First-principles data

Cu5Al [P-62m], (0001) surface by BEEF-vdW, on RPBE's structures => adsorption energy ΔE_S calculated with the BEEF-vdW functional -1.23 eV
Co₉Si₄ [I4/mcm], (110) slab, slab: large by BEEF-vdW, on RPBE's structures => adsorption energy ΔE_S calculated with the BEEF-vdW functional -2.42 eV
Ni2Si3 [P63/mmc], (0001) surface, slab: large by BEEF-vdW, on RPBE's structures => adsorption energy ΔE_S calculated with the BEEF-vdW functional -1.36 eV
NiSi₂ [Fm3̄m], (110) slab, slab: large by BEEF-vdW, on RPBE's structures => adsorption energy ΔE_S calculated with the BEEF-vdW functional -1.42 eV